Calculated properties

DFT (PBE) predicts that ordered PbGe0.5Sn0.5 [P-6m2, no. 187] (remark: doubtful: it includes the strain energy of another functional's geometry) has a heat of formation of 0.23 eV/atom.